Computed values

monoclinic HfO<sub>2</sub> (space group P2<sub>1</sub>/c), W-on-Hf substitution complexed with a missing O atom (W<sub>Hf</sub>–V<sub>O</sub>), on the O site with 4 Hf neighbours at a mean 2.20 Å, net spin 1 μB at charge +1 and 2 μB at charge 0 | DD-r2SCAN | ΔQ (+1/0): 2.01 amu^½ Å | maximum ionic displacement between the +1 and 0 charge states: 0.09 angstrom
diamond cubic Si (space group Fd-3m), C on Si's site next to In on Si's site, net spin 1 μB at charge 0 and 0 μB at charge -1 | HSE06 (remark: depends on the cell's size) | ΔQ (0/-1): 0.89 amu^½ Å | maximum ionic displacement between the 0 and -1 charge states: 0.06 angstrom